Within r2SCAN, Bi on Ge's site next to C on Ge's site in diamond-cubic Ge (Fd-3m) (at the measured lattice, charge -1, C3v symmetry, local vibrational mode: the 2nd highest of 2) (remark: the structure may be metastable in r2SCAN; may depend on the cell's size and k-points) is found to have a ν_harm of 303 cm-1 and a harmonic vibrational wavenumber after ¹²C → ¹³C isotopic substitution of the defect's C of 300 cm-1.